Calculated properties

tetragonal Zr5NiPt2 (P-4m2, #115) was studied in EAM (force field), where its frequency of the highest optical mode at Γ in the computed cell equals 313.4 cm^-1.
monoclinic Ca4AlGa3As4O4 (Cm, #8) was studied in HSE06, where its hole effective mass (harmonic mean over directions) equals 0.241 m_0 and its mixing enthalpy with respect to P63mc CaAlAsO and P63mc CaGaAsO equals 0.731 meV per atom.
The point defect V(Rh)^{×} in cubic Ir7Rh (Fm-3m, #225) (32-atom host supercell, Rh-rich regime) was studied in PBEsol (remark: doubtful), where its formation enthalpy equals 2.08 eV.
a (010)-oriented orthorhombic SrS3 surface (Aea2, #41) (film thickness 12.1 Å) was studied in HSE06, where its calculated smallest valence-to-conduction band gap at the same k-point equals 2.248 eV.
Within r²SCAN+SOC, the point defect V(Nb)^{×} (site 2 of 2) in trigonal Hf2TaNb3C6 (P-3m1, #164) (supercell size: 48 atoms, reference: pure elements) (remark: doubtful) is found to have a formation enthalpy of 4.94 eV.
Within HISS+SOC, a (100)-oriented monoclinic Hf2PtGa2 surface (C2/m, #12) (film thickness 9.0 Å) (remark: doubtful: it includes the strain energy of another functional's geometry) is found to have a surface formation energy of 2.14 J/m².
The (110) surface of La2Fe2P2N (C2/m) (3.5 Å film) was studied in AM05, where its electronic DOS in a window of about ±0.2 eV centered on the Fermi energy equals 0.848 states/eV per atom.
Within PET-OMat-S (machine-learned potential), the point defect Mg(Sr) in tetragonal SrHfO3 (on 1 of 6 sublattice sites) (remark: doubtful: the cell's symmetry or starting geometry may have kept it from a lower structure) is found to have a substitution energy E_sub of 2.74 eV.
orthorhombic Ni5Al (Pmmn, #59) was studied in MEAM (force field) (remark: doubtful: it relaxed to a cell whose proportions differ from the given one's by over 8%; without LO-TO splitting), where its highest-frequency Γ mode without LO–TO splitting equals 420 cm^-1.
The point defect Ca(Mg) (site 2 of 2) in orthorhombic Mg3V2O8 (Cmce, #64) (on 1 of 6 sublattice sites) was studied in HSE06, where its calculated largest spacing between adjacent energy levels near the Fermi level equals 5.090 eV and its calculated energy gap between occupied and unoccupied states equals 5.090 eV. In the lab, undoped Mg3V2O8 (Cmce) shows an optical gap of 3.85 eV (fundamental absorption boundary, optical absorption).
A (001) film of LaIrGe2 (about 9 Å thick, with Ni for the outermost Ir) was studied in PBEsol, where its calculated Eg equals 0.00 eV.
The point defect Al(Sn) in monoclinic Au7AgSn2Sb2 (C2/m, #12) (on 1 of 8 sublattice sites) was studied in HSE06 (remark: doubtful: it includes the strain energy of another functional's geometry), where its substitution energy E_sub equals -0.29 eV.